{"compound": "LiSm2GaO", "space_group": "P4/mmm", "system": "(001) surface", "method": "r²SCAN+rVV10", "surface energy [J/m2]": 1.4}
{"compound": "Ag4 S1 Se5 (111) surface", "space_group": "No. 59", "method": "r2SCAN", "remark": "perhaps lowered by a distortion", "surface energy [J/m2]": 0.3}
{"compound": "Cu1 In5 S4 Se4 (001) surface", "space_group": "No. 5", "method": "r2SCAN", "surface energy [J/m2]": 0.5}
{"compound": "Cd1 Sr4 Tl3 (101) surface", "space_group": "No. 139", "method": "r²SCAN+rVV10", "surface energy [J/m2]": 0.7}
{"compound": "Mn2 Pd9 Y1 (110) surface", "space_group": "No. 123", "method": "r2SCAN", "surface energy [J/m2]": 1.7}
{"compound": "Ag2 Cd1 S2 Se2 Si1 (10-1) surface", "space_group": "No. 7", "method": "r2SCAN", "surface energy [J/m2]": 0.4}
{"compound": "S4 Se1 Zn5 (312) surface", "space_group": "No. 82", "method": "r²SCAN+rVV10", "surface energy [J/m2]": 0.7}
{"compound": "Mg1 P2 (301) surface", "space_group": "No. 33", "method": "r2SCAN", "remark": "may be polar", "surface energy [J/m2]": 0.7}
{"compound": "cadmium oxyorthosilicate (201) surface", "space_group": "No. 129", "method": "r2SCAN", "surface energy [J/m2]": 1.1}
{"compound": "Ga1 Mn5 (010) surface", "space_group": "No. 65", "method": "r2SCAN", "surface energy [J/m2]": 1.6}
{"compound": "sulvanite-type copper niobium selenide (111) surface", "method": "r²SCAN+rVV10", "remark": "may be polar", "surface energy [J/m2]": 0.8}
{"compound": "N1 Nb1 Zr1 (110) surface", "space_group": "No. 129", "method": "r2SCAN", "surface energy [J/m2]": 1.9}
{"compound": "Sr4Zr3TiO12", "space_group": "P4/mmm", "system": "(001) surface", "method": "r2SCAN", "surface energy [J/m2]": 1.1}
{"compound": "C2 V5 (11-1) surface", "space_group": "No. 12", "method": "r2SCAN", "surface energy [J/m2]": 3.0}
{"compound": "Ag1 Ba6 O2 (20-1) surface", "space_group": "No. 12", "method": "r2SCAN", "surface energy [J/m2]": 0.3}
{"compound": "FeRh6B3", "space_group": "Cm", "system": "(110) surface", "method": "r2SCAN", "surface energy [J/m2]": 2.1}
{"compound": "O6 Ru1 Sr4 (12-32) surface", "space_group": "No. 167", "method": "r2SCAN", "surface energy [J/m2]": 1.1}
{"compound": "ZnMoO2", "space_group": "R-3m", "system": "(0001) surface", "method": "r2SCAN", "surface energy [J/m2]": 0.4}
{"compound": "In1 S4 Sn2 (40-1) surface", "space_group": "No. 12", "method": "r²SCAN+rVV10", "remark": "perhaps lowered by a distortion", "surface energy [J/m2]": 0.2}
{"compound": "Ca1 N2 Si2 Sr2 (31-1) surface", "space_group": "No. 11", "method": "r2SCAN", "surface energy [J/m2]": 0.8}
{"compound": "Sr3Cu4Zn4", "space_group": "Immm", "system": "(105) surface", "method": "r2SCAN", "surface energy [J/m2]": 0.8}
{"compound": "VFe2AlB4", "space_group": "Pmmm", "system": "(110) surface", "method": "r2SCAN", "surface energy [J/m2]": 2.4}
{"compound": "B6P", "space_group": "R-3m", "system": "(12-32) surface", "method": "r2SCAN", "remark": "may be polar", "surface energy [J/m2]": 3.1}
{"compound": "Pd5ZnAl2", "space_group": "Pbam", "system": "(031) surface", "method": "r²SCAN+rVV10", "surface energy [J/m2]": 1.9}
{"compound": "Pt1 Si1 Sr1 (211) surface", "space_group": "No. 198", "method": "r²SCAN+rVV10", "surface energy [J/m2]": 1.4}
{"compound": "S2 Sb1 (311) surface", "space_group": "No. 12", "method": "r²SCAN+rVV10", "surface energy [J/m2]": 0.4}
{"compound": "Hf3C2O", "space_group": "C2/m", "system": "(001) surface", "method": "r2SCAN", "surface energy [J/m2]": 2.0}
{"compound": "H1 Mn1 Ni1 O3 (011) surface", "space_group": "No. 36", "method": "r2SCAN", "remark": "may be polar", "surface energy [J/m2]": 1.1}
{"compound": "Al3 Au2 (12-32) surface", "space_group": "No. 164", "method": "r2SCAN", "surface energy [J/m2]": 0.9}
{"compound": "Mg1 Rh1 Sb1 (110) surface", "space_group": "No. 216", "method": "r2SCAN", "surface energy [J/m2]": 1.0}
{"compound": "Rh6 Si4 Tm1 (10-10) surface", "space_group": "No. 187", "method": "r2SCAN", "surface energy [J/m2]": 2.3}
{"compound": "Sc5GeTe4", "space_group": "I4/m", "system": "(001) surface", "method": "r2SCAN", "surface energy [J/m2]": 0.4}